Simulation summary

Formula; Space group; Theory; Remark; Energy relative to the R3m structure [meV/atom]
SiC; P-6m2; PW91; doubtful: it includes the strain energy of another functional's geometry; 1345